compound, symmetry, case, theory, remark, result
clean Ge(100)-p(2×2) with buckled dimers, -, "reaction SiH2(NEt2)2 → SiH2(NEt2)* + NEt2* (dissociative adsorption), in-plane supercell area 1.28 nm²", HSE06-D3(BJ)//r2SCAN+rVV10, not checked against measurements, "binding energy before reaction (negative if bound) -1.57 eV; energy change on going from the separated reactants to the product -1.44 eV; energy of reaction from isolated reactants to product, at the best site identified -1.72 eV"
"AlH(CH₃)₂_ad → AlH(CH₃)_ad + CH₃_ad on Cl-precovered Al₃Ti(110) (Al-term., 10.0 Cl_ad/nm²)", -, slab cell with a surface area of 1.4 nm², r2SCAN+rVV10//rev-vdW-DF2, "the same calculation in rev-vdW-DF2 missed its lab check on clean surfaces' barriers; the surface itself rearranges; the layer rearranges into a lower form than its reference; an adsorbed state may be short-lived; the layer has a lower arrangement that the search missed; may include a further rebuilding of the surface; only an estimate, as no saddle converged; the top lies below the separated reactants or products", transition-state energy relative to the separately adsorbed products -0.07 eV
reaction Ru(C2H5)Cp(CO)2* → Ru(C2H5)Cp(CO)* + CO* on Ru(10-15) precovered with 8.9 CO per nm², -, slab cell with a surface area of 1.69 nm², RPBE//rev-vdW-DF2, "the reactant is unbound in this method, so this means little", Ea from the adsorbed reactant 0.45 eV
intermediate of the gas-phase protolysis Rh(hfac)(CO)2 + N2H4 → Rh(NH2NH)(CO)2 + Hhfac, -, "singlet, whose only reacting bonds are the old H-N and the new Rh-N; Hhfac: hexafluoroacetylacetone (enol), hfac: hexafluoroacetylacetonate", ωB97X-D3(BJ), -, Rh–O distance (bond broken in the reaction) 3.79 angstrom; Mayer bond order of the Rh–O bond broken in the reaction 0.00; H–N distance (bond broken in the reaction) 1.07 angstrom; Mayer bond order of the H–N bond broken in the reaction 0.84; Rh-N bond distance (bond that forms during the reaction) 2.05 angstrom; rhodium-nitrogen bond order from Mayer analysis for the bond that the reaction forms 0.97
Si adatom on Rh(100), -, -, rev-vdW-DF2, this method missed its lab check, formation energy relative to SiH₄(g) and H₂(g) -2.27 eV
non-crystalline In–Ga–Zn oxide with [In]:[Ga]:[Zn] = 1:2:1, -, "Ga atom (bonded to 4 O; 3.48 Å from the defect) at an O vacancy holding one H (charge +1; as H on metal; the missing O was bonded to 1 In and 2 Ga; nearest metals Ga at 1.8 Å, Ga at 2.2 Å, In at 3.3 Å, In at 3.4 Å and Ga at 3.5 Å)", r²SCAN, "not checked against measurements; a learned potential made the glass; without the cell's charged background, about 0.2 eV higher per unit of positive charge; with the core hole its sign may differ", "Ga 1s binding energy shift without final-state effects, relative to the Ga average in the defect-free film 0.06 eV; Ga 1s binding energy shift in the initial-state approximation, relative to the same atom without the defect -0.19 eV"
zircon-type ZrSiO₄, -, "interstitial calcium, at the energy minimum of the migration path", HSE, not checked against measurements, "min eig(Pij), elastic dipole tensor, q = +2, EF − E_VBM = 0 (positive for expansion) 10.0 eV; P2 (principal elastic dipole components ordered P1 ≤ P2 ≤ P3, positive = expansive), q = +2, EF = E_VBM 24.7 eV; maximum eigenvalue of the elastic dipole tensor Pij for q = +2 and EF = E_VBM (positive = expansive) 30.4 eV"
a bilayer of HfSSe (Se-Hf-S from the bottom) on HfSSe (S-Hf-Se from the bottom) in AbC CaB stacking, -, "sites lettered from the bottom, anions in capitals", optB86b-vdW, not checked against measurements; sensitive to the choice of valence shells, energy difference ΔE from the AbC AbC configuration 84.28 meV per unit cell; perpendicular distance between facing atomic planes of neighbouring layers 3.646 angstrom
the transition state of the gas-phase protolysis SiH(CH3)(OCH3)2 + CH3OH → SiH(OCH3)3 + CH4, -, singlet path, ωB97X-D3(BJ), -, r(H–C) for the bond being formed 1.44 angstrom; H–C Mayer bond order (forming bond) 0.37
Si dangling bond bonded to two O atoms and one Si atom near the interface between SiO₂ and Si(001) in model 2, -, "0.9 Å into the amorphous SiO2 from interface 1, total charge +1, reaction: Si-H → bare Si + H on a nearby anion", r²SCAN, one path at one site in one model; the same calculation in HSE06 missed its lab check, reverse barrier 0.08 eV
β-Si₃N₄(0001) functionalized with NH₂ at 6.0/nm² and NH at 6.0/nm², -, "band of the symmetric N-C stretch of CH3 bonded to N (2 modes per cell) at the reacting site before the step N-Hf(NH2)(NMe2)2* + NH3 → N-Hf(NH2)2(NMe2)* + HNMe2 (earlier: Hf(NMe2)4 binds at N-H and loses NMe2 as HNMe2, then NH3 replaces the grafted group's NMe2 with NH2, releasing HNMe2), 1.5 nm² per periodic cell", GGA-PBEsol, -, average length of the bonds undergoing the stretching vibration 1.442 angstrom
polar orthorhombic (Pca21) HfO₂ with La on 6.25% of the cation sites and W on 3.12% of the cation sites, -, "0 GPa, Hf₂₉La₂WO₆₄ quasirandom supercell, single configuration", r2SCAN+rVV10, -, density ρ 10.214 g/cm3; effective polar vibrational mode frequency 292 cm^-1
adsorbate-free Pt (111) facet, -, "C atom (in C2H5; bonded to 2 H and C, and to Pt of the surface; one of 2 alike) of the adsorbed product of the step ZnEt* → Zn* + Et* (earlier: ZnEt2 dissociates at its bond to Et), adsorbed at an areal density of 0.94/nm²", r2SCAN ΔSCF on r2SCAN+rVV10 geometries, "its lab check passed, but had no case like this; the program warned about the relaxation's electronic state; the product may have lower forms", "C 1s core-level binding energy (CLBE, Fermi-level reference, aligned to one measured peak) 283.23 eV"
SiH₂Cl adsorbed on Ni/Si-terminated NiSi(111) precovered with 1.9 (EtCp) per nm², -, slab cell with a surface area of 1.54 nm², optB88-vdW//rev-vdW-DF2, the same calculation in rev-vdW-DF2 missed its lab check on clean surfaces, E_f [SiH₄(g)/HCl(g)/H₂(g) reference] -1.92 eV
cubic Co, Fm3̄m, "Ti_Co-N_i pair, 108-site cell, d_pair = 3.92 Å, 1 host neighbor in common, CN(N–Co) = 6", r²SCAN, -, d_min(N-Co) 1.85 angstrom
ordered Hf₀.₅Zr₀.₅O₂, P2₁, "interstitial lithium, chemically ordered alloy", HSE, the carriers may be the host's own; a lower state may be missing; this method missed its lab check on levels, "E_ZPL (hole capture, initial charge 0) 5.11 eV; E_rel (h⁺ capture at q = 0) 1.01 eV; average phonon energy for hole capture in charge state 0 67 meV; lower-bound Huang-Rhys factor for capture of a hole by the defect with charge 0 15.0; classical activation energy for non-radiative capture of a hole by the defect with charge 0 4.16 eV; PL peak position for radiative hole capture by the 0 charge state 4.10 eV"
bare (110)-oriented Mo, -, "band of the symmetric C-H stretch of CH2 bonded to C and three Mo (one mode per cell) at the reacting site after the step ZnEt2 → ZnEt* + Et*, 1.1 nm² per periodic cell", r2SCAN+rVV10, not checked against measurements; the product may have lower forms, infrared band strength per cell for out-of-plane polarisation 0.0 km/mol
H₂O₂-mediated Y–O bond scission in the Y₂O₃ model cluster Y(OH)F(H₂O)-OY(OH)₂(H₂O) in water without cleavage of the etchant's O–O bond, -, "3 additional explicit waters, etchant concentration 1 mol/L, via initial coordination of the entering group to the metal", ωB97M-V/C-PCM//B3LYP-D4, "this method missed its lab check; the metal has fewer neighbors than in many solids, so may react far more easily than its film; the metal may hold too few waters; ωB97M-V's barriers on metals are below measured ones; forms with a further bridge, which can be much lower, were left out", Δ‡G at 25 °C (greatest increase from the reactants or any preceding local minimum) 57.5 kJ/mol; log10 of the Eyring rate constant per bond (s⁻¹) at 25 °C and 1 M etchant 2.7
reaction Hf(HBr)N* → HfN* + HBr* on Hf/N-terminated HfN(100), -, -, harmonic transition-state theory on rev-vdW-DF2, this method missed its lab check on barriers; freeing the products takes more than this barrier; a reactant or product has no intact minimum; further bonds break past the saddle, decadic logarithm of the forward rate coefficient in s⁻¹ at 200 °C 9.9; decadic logarithm of the forward rate coefficient in s⁻¹ at 300 °C 10.4; decadic logarithm of the forward rate coefficient in s⁻¹ at 400 °C 10.7
Al3Lu, Pm-3m, "added Lu atom, having taken the site of one Al, which it pushed off", LAK + defect scattering theory, "not checked against measurements; less reliable, as a host atom has left its site; another form may be the real one", dρ_0/dc (c → 0) 28.6 μΩ cm per at.%
(101)-oriented alpha-cristobalite SiO₂ with 4.9 Q3 Si-OH surface sites per nm², -, "band of the symmetric Si-C stretch of CH3 bonded to Si (mixed with the symmetric Si-O stretch of O bonded to two Si; one mode per cell) at the reacting site before the step O-SiMe3* + Sn(NMe2)4 → O-Sn(NMe2)3* + SiMe3(NMe2) (earlier: SiMe3(NMe2) binds at O-H and loses NMe2 as HNMe2), 1.6 nm² per periodic cell", r2SCAN+rVV10, "not checked against measurements; less sure, as it couples to atoms that were held", infrared band strength per cell for out-of-plane polarisation 6.0 km/mol
non-crystalline In–Ga–Zn oxide with [In]:[Ga]:[Zn] = 2:1:2, -, "O atom (bonded to 1 In and 3 Zn; 3.32 Å from the defect) at interstitial H (charge +1; as a hydroxyl; nearest metals Zn at 2.4 Å, In at 2.7 Å, In at 2.7 Å, In at 2.8 Å and Zn at 2.9 Å)", r²SCAN, "not checked against measurements; a learned potential made the glass; without the cell's charged background, about 0.2 eV higher per unit of positive charge; with the core hole its sign may differ", "O 1s binding energy shift without final-state effects, relative to the O average in the defect-free film 0.47 eV; O 1s binding energy shift in the initial-state approximation, relative to the same atom without the defect -0.01 eV"
Ga₂O₃ in the amorphous phase, -, "Ga atom (with a share of the trapped electrons; neighbours O at 1.82, 1.90 and 2.01 Å; nearest metal Ga at 2.48 Å; 1.53 Å from the defect) at an O vacancy with one H 2.6 Å away (charge -1; as H on metal; the missing O was bonded to 4 Ga; the metals nearest to the vacant site are Ga at 1.5 Å, Ga at 1.8 Å, Ga at 2.3 Å, Ga at 2.3 Å and Ga at 3.3 Å)", LAK on r2SCAN geometries, such values missed their lab check; a learned potential made the glass; metals trap two of the electrons, ⁷¹Ga quadrupolar coupling constant C_Q -33.1 MHz; ηQ 0.38
cubic diamond (Fd-3m) with 3.12% substitution of C by Al (dopant density 5.5×10²¹ cm⁻³), -, "regularly spaced neutral dopants, constrained to the pristine r2SCAN cell, no SO coupling", TASK on r2SCAN geometries, the same calculation in HSE06 missed its lab check, "Drude effective mass for an equal density of holes in the rigid bands of the undoped host 0.499 mₑ; unscreened ħω_p (undoped host, rigid bands, same hole concentration) 3.91 eV"